SrMn₂CrF₈ (space group Cmmm, orthorhombic) was studied in r²SCAN+U, where its number of electrons in occupied 3d states per Mn atom equals 5.1, its occupied Mn 3d band centre relative to the VBM equals -3.79 eV, its number of electrons in occupied 3d states per Cr atom equals 4.3, its occupied Cr 3d band centre relative to the VBM equals -1.81 eV, its number of electrons in occupied 2p states per F atom equals 5.7 and its occupied F 2p band centre relative to the VBM equals -6.30 eV.
Ba₂AgIn₂ (space group C2/m, monoclinic) was studied in r2SCAN, where its number of electrons in occupied 5p states per Ba atom equals 6.0, its centre of gravity of the occupied Ba 5p states with respect to the Fermi energy equals -14.21 eV, its number of electrons in occupied 4d states per Ag atom equals 9.8, its centre of gravity of the occupied Ag 4d states with respect to the Fermi energy equals -4.95 eV, its number of electrons in occupied 5s states per In atom equals 1.4 and its centre of gravity of the occupied In 5s states with respect to the Fermi energy equals -5.29 eV.
Within r²SCAN+rVV10, C₁₂H₁₃ClO (space group Cc, monoclinic) is found to have a number of electrons in occupied 3p states per Cl atom of 5.1 and an occupied Cl 3p band centre relative to the VBM of -3.80 eV.
Within r²SCAN+rVV10, La₅GaSe₈ (space group I-4, tetragonal) is found to have a number of electrons in occupied 4p states per Se atom of 4.6 and an occupied Se 4p band centre relative to the VBM of -2.45 eV.
Within r2SCAN, Mg₂Pt₄Si₃ (space group Cmce, orthorhombic) is found to have a number of electrons in occupied 5d states per Pt atom of 9.1, a centre of gravity of the occupied Pt 5d states with respect to the Fermi energy of -4.46 eV, a number of electrons in occupied 3p states per Si atom of 3.0 and a centre of gravity of the occupied Si 3p states with respect to the Fermi energy of -4.89 eV.
Na₄Ca₂TiP₄ (space group Cc, monoclinic) was studied in r2SCAN, where its number of electrons in occupied 3d states per Ti atom equals 2.8, its occupied Ti 3d band centre relative to the VBM equals -1.42 eV, its number of electrons in occupied 3p states per P atom equals 4.6 and its occupied P 3p band centre relative to the VBM equals -1.25 eV.
Within r²SCAN+rVV10, C15H19ClO3 (space group P-1) is found to have a number of electrons in occupied 3p states per Cl atom of 5.1 and an occupied Cl 3p band centre relative to the VBM of -2.94 eV.
YSc₂SnC (space group P4/mmm, tetragonal) was studied in r2SCAN, where its number of electrons in occupied 4d states per Y atom equals 2.2, its number of electrons in occupied 3d states per Sc atom equals 1.8, its centre of gravity of the occupied Sc 3d states with respect to the Fermi energy equals -2.31 eV, its number of electrons in occupied 5s states per Sn atom equals 1.4, its centre of gravity of the occupied Sn 5s states with respect to the Fermi energy equals -8.01 eV and its number of electrons in occupied 5p states per Sn atom equals 3.3.
Ca3MgBr6Cl2 (space group C2/m) was studied in r²SCAN+rVV10, where its number of electrons in occupied 4p states per Br atom equals 5.7, its occupied Br 4p band centre relative to the VBM equals -1.34 eV, its number of electrons in occupied 3p states per Cl atom equals 5.8 and its occupied Cl 3p band centre relative to the VBM equals -1.93 eV.
Within r²SCAN+rVV10, Cs₂AsH (space group Cmcm, orthorhombic) is found to have a number of electrons in occupied 5p states per Cs atom of 6.0, an occupied Cs 5p band centre relative to the VBM of -9.33 eV, a number of electrons in occupied 4s states per As atom of 1.7, an occupied As 4s band centre relative to the VBM of -9.27 eV, a number of electrons in occupied 4p states per As atom of 4.4 and an occupied As 4p band centre relative to the VBM of -0.96 eV.
Pd₄Pt₃Cu₂ (space group C2/m, monoclinic) was studied in r2SCAN, where its number of electrons in occupied 4d states per Pd atom equals 9.3, its centre of gravity of the occupied Pd 4d states with respect to the Fermi energy equals -2.79 eV, its number of electrons in occupied 5d states per Pt atom equals 9.0, its centre of gravity of the occupied Pt 5d states with respect to the Fermi energy equals -3.10 eV, its number of electrons in occupied 3d states per Cu atom equals 9.7 and its centre of gravity of the occupied Cu 3d states with respect to the Fermi energy equals -2.18 eV.
Zr5Zn2Bi (space group I4/mcm) was studied in r2SCAN, where its number of electrons in occupied 4d states per Zr atom equals 3.2, its centre of gravity of the occupied Zr 4d states with respect to the Fermi energy equals -1.51 eV, its number of electrons in occupied 3d states per Zn atom equals 9.9, its centre of gravity of the occupied Zn 3d states with respect to the Fermi energy equals -7.08 eV, its number of electrons in occupied 6s states per Bi atom equals 1.6 and its centre of gravity of the occupied Bi 6s states with respect to the Fermi energy equals -11.90 eV.
Hf2Ni6Ga (space group P-3m1) was studied in r2SCAN, where its number of electrons in occupied 4p states per Ga atom equals 2.7 and its centre of gravity of the occupied Ga 4p states with respect to the Fermi energy equals -3.99 eV.
Within r2SCAN, La₂Ga₂Ge (space group Cmcm, orthorhombic) is found to have a number of electrons in occupied 4p states per Ga atom of 2.1, a centre of gravity of the occupied Ga 4p states with respect to the Fermi energy of -2.45 eV, a number of electrons in occupied 4s states per Ge atom of 1.3, a centre of gravity of the occupied Ge 4s states with respect to the Fermi energy of -8.38 eV, a number of electrons in occupied 4p states per Ge atom of 2.9 and a centre of gravity of the occupied Ge 4p states with respect to the Fermi energy of -2.22 eV.
C₁₇H₃₈N₄O₃ (space group P1, triclinic) was studied in r²SCAN+rVV10, where its number of electrons in occupied 2p states per C atom equals 2.9, its occupied C 2p band centre relative to the VBM equals -5.50 eV, its number of electrons in occupied 1s states per H atom equals 0.7, its occupied H 1s band centre relative to the VBM equals -5.56 eV, its number of electrons in occupied 2p states per O atom equals 4.8 and its occupied O 2p band centre relative to the VBM equals -3.82 eV.
Within r2SCAN, TbZnSn2 (space group P4/nmm) is found to have a number of electrons in occupied 5d states per Tb atom of 2.5, a centre of gravity of the occupied Tb 5d states with respect to the Fermi energy of -2.32 eV, a number of electrons in occupied 3d states per Zn atom of 10, a centre of gravity of the occupied Zn 3d states with respect to the Fermi energy of -7.74 eV, a number of electrons in occupied 5s states per Sn atom of 1.5 and a centre of gravity of the occupied Sn 5s states with respect to the Fermi energy of -7.35 eV.
AgTa(AsO₄)₂ (space group P-3m1, trigonal) was studied in r2SCAN, where its number of electrons in occupied 4p states per As atom equals 1.2, its occupied As 4p band centre relative to the VBM equals -5.20 eV, its number of electrons in occupied 2p states per O atom equals 5.0 and its occupied O 2p band centre relative to the VBM equals -2.95 eV.
Within r²SCAN+rVV10, CsKCuAs (space group P2₁/m, monoclinic) is found to have a number of electrons in occupied 5p states per Cs atom of 5.9, an occupied Cs 5p band centre relative to the VBM of -10.12 eV, a number of electrons in occupied 3p states per K atom of 6.0, an occupied K 3p band centre relative to the VBM of -15.11 eV, a number of electrons in occupied 3d states per Cu atom of 9.8 and an occupied Cu 3d band centre relative to the VBM of -2.22 eV.
Within r2SCAN, Ba2SmNbO6 (space group Fm-3m) is found to have a number of electrons in occupied 2p states per O atom of 5.0 and an occupied O 2p band centre relative to the VBM of -1.59 eV.
Within r²SCAN+rVV10, C12H10FN3O (space group P21) is found to have a number of electrons in occupied 2p states per C atom of 2.8, an occupied C 2p band centre relative to the VBM of -5.47 eV, a number of electrons in occupied 1s states per H atom of 0.7, an occupied H 1s band centre relative to the VBM of -6.72 eV, a number of electrons in occupied 2p states per O atom of 4.6 and an occupied O 2p band centre relative to the VBM of -3.57 eV.
Within r2SCAN, Ir₂Zn (space group C2/m, monoclinic) is found to have a number of electrons in occupied 5d states per Ir atom of 8.1, a centre of gravity of the occupied Ir 5d states with respect to the Fermi energy of -3.54 eV, a number of electrons in occupied 3d states per Zn atom of 10 and a centre of gravity of the occupied Zn 3d states with respect to the Fermi energy of -7.46 eV.
Mn₆O₁₁F (space group C2, monoclinic) was studied in r²SCAN+U, where its number of electrons in occupied 3d states per Mn atom equals 4.8, its centre of gravity of the occupied Mn 3d states with respect to the Fermi energy equals -5.10 eV, its number of electrons in occupied 2p states per O atom equals 4.9, its centre of gravity of the occupied O 2p states with respect to the Fermi energy equals -4.21 eV, its number of electrons in occupied 2p states per F atom equals 5.6 and its centre of gravity of the occupied F 2p states with respect to the Fermi energy equals -6.53 eV.
Within r2SCAN, RuRh₃Al₄ (space group Pmmm, orthorhombic) is found to have a number of electrons in occupied 4d states per Ru atom of 7.7, a centre of gravity of the occupied Ru 4d states with respect to the Fermi energy of -2.35 eV, a number of electrons in occupied 4d states per Rh atom of 8.5, a centre of gravity of the occupied Rh 4d states with respect to the Fermi energy of -3.16 eV, a number of electrons in occupied 3p states per Al atom of 2.0 and a centre of gravity of the occupied Al 3p states with respect to the Fermi energy of -4.30 eV.
BiNbO4 (space group Pnna) was studied in r2SCAN, where its number of electrons in occupied 6s states per Bi atom equals 1.7, its occupied Bi 6s band centre relative to the VBM equals -7.82 eV, its number of electrons in occupied 6p states per Bi atom equals 1.3, its occupied Bi 6p band centre relative to the VBM equals -3.37 eV, its number of electrons in occupied 4d states per Nb atom equals 2.5 and its occupied Nb 4d band centre relative to the VBM equals -3.50 eV.